Computed values

At the LAK on r²SCAN geometries level, an O atom (neighbours Ga at 1.83 Å (which has 3 O), Zn at 1.97 Å (4 O), Zn at 2.01 Å (4 O), Zn at 2.22 Å (4 O); 3.1 Å from the defect) at an O vacancy (charge +1; the missing O was bonded to 1 Ga and 3 Zn; nearest metals Zn at 1.8 Å, Ga at 1.8 Å, Zn at 2.4 Å, Zn at 2.7 Å and Zn at 3.3 Å) in amorphous 1:3:6 indium-gallium-zinc oxide (remark: not checked against measurements; a learned potential made the glass; this form is never the stable one in HSE06) shows an isotropic component of the ¹⁷O hyperfine tensor of -32.8 MHz, a smallest-magnitude ¹⁷O A-tensor principal component of -20.5 MHz, an oxygen-17 principal hyperfine parameter A of intermediate magnitude of -20.8 MHz and a ¹⁷O HFC tensor principal value of greatest magnitude of -57.0 MHz.

At the LAK on r²SCAN geometries level, an O atom (neighbours Ga at 1.85 Å (which has 4 O), Zn at 1.92 Å (4 O), In at 2.09 Å (4 O); 2.61 Å from the defect) at an O vacancy (charge +1; the missing O was bonded to 2 In and 2 Zn; nearest metals Zn at 1.9 Å, In at 2.2 Å, In at 2.3 Å, Zn at 2.5 Å and Zn at 3.2 Å) in amorphous InGaZnO4 (cooled at 270 K/ps) (remark: not checked against measurements; a learned potential made the glass; this form is never the stable one in HSE06) shows an isotropic component of the ¹⁷O hyperfine tensor of -86.0 MHz, a smallest-magnitude ¹⁷O A-tensor principal component of -78.0 MHz, an oxygen-17 principal hyperfine parameter A of intermediate magnitude of -79.0 MHz and a ¹⁷O HFC tensor principal value of greatest magnitude of -100 MHz.

According to LAK on r²SCAN geometries, an O atom (neighbours Ga at 1.82 Å (which has 4 O), Ga at 1.85 Å (3 O), Ga at 2.18 Å (5 O); 2.17 Å from the defect) at an O vacancy holding one H (charge 0; as H on metal; the missing O was bonded to 3 Ga; nearest metals Ga at 2.2 Å, Ga at 2.4 Å, Ga at 2.6 Å, Ga at 3.1 Å and Ga at 3.3 Å) in Ga2O3 (amorphous) (remark: not checked against measurements; a learned potential made the glass; this form is never the stable one in HSE06) has an isotropic component of the ¹⁷O hyperfine tensor of -49.4 MHz, a smallest-magnitude ¹⁷O A-tensor principal component of -38.4 MHz, an oxygen-17 principal hyperfine parameter A of intermediate magnitude of -39.5 MHz and a ¹⁷O HFC tensor principal value of greatest magnitude of -70.2 MHz.

At the HSE06 on r²SCAN geometries level, an O atom (neighbours Ga at 1.81 Å (which has 4 O), Zn at 1.93 Å (3 O), Zn at 2.00 Å (5 O); 2.7 Å from the defect) at interstitial H (charge 0; as H on metal; nearest metals Zn at 1.6 Å, Zn at 1.7 Å, Zn at 2.6 Å, Zn at 2.7 Å and Ga at 3.3 Å) in amorphous Ga-Zn mixed oxide with a molar Ga-to-Zn ratio of 1:5 (remark: a learned potential made the glass; the structure isn't a minimum in HSE06; this form is never the stable one in HSE06) shows an isotropic component of the ¹⁷O hyperfine tensor of -14.0 MHz, a smallest-magnitude ¹⁷O A-tensor principal component of 7.1 MHz, an oxygen-17 principal hyperfine parameter A of intermediate magnitude of 7.3 MHz and a ¹⁷O HFC tensor principal value of greatest magnitude of -56.5 MHz.

At the r2SCAN meta-GGA level, an O atom (neighbours Ga at 1.81 Å (which has 3 O), Ga at 1.86 Å (4 O), Zn at 2.03 Å (3 O); 2.88 Å from the defect) at an O vacancy (charge +1; the missing O was bonded to 3 Ga; nearest metals Ga at 1.6 Å, Ga at 1.7 Å, Ga at 2.6 Å, Ga at 3.3 Å and Ga at 3.4 Å) in amorphous Ga-Zn mixed oxide with a molar Ga-to-Zn ratio of 5:1 (remark: not checked against measurements; a learned potential made the glass; the structure isn't a minimum in HSE06; this form is never the stable one in HSE06) shows an isotropic component of the ¹⁷O hyperfine tensor of -32.6 MHz, a smallest-magnitude ¹⁷O A-tensor principal component of -10.6 MHz, an oxygen-17 principal hyperfine parameter A of intermediate magnitude of -11.6 MHz and a ¹⁷O HFC tensor principal value of greatest magnitude of -75.5 MHz.

According to r2SCAN meta-GGA, an O atom (neighbours Zn at 1.94 Å (which has 3 O), Zn at 1.99 Å (3 O), In at 2.25 Å (6 O), In at 2.26 Å (5 O); 2.8 Å from the defect) at an O vacancy (charge +1; the missing O was bonded to 1 In, 1 Ga and 2 Zn; nearest metals Zn at 1.7 Å, Zn at 2.0 Å, In at 2.3 Å, Ga at 2.9 Å and Ga at 3.7 Å) in amorphous 1:1:2 indium-gallium-zinc oxide (remark: not checked against measurements; a learned potential made the glass; this form is never the stable one in HSE06) has an isotropic component of the ¹⁷O hyperfine tensor of -53.8 MHz, a smallest-magnitude ¹⁷O A-tensor principal component of -43.0 MHz, an oxygen-17 principal hyperfine parameter A of intermediate magnitude of -43.3 MHz and a ¹⁷O HFC tensor principal value of greatest magnitude of -75.1 MHz.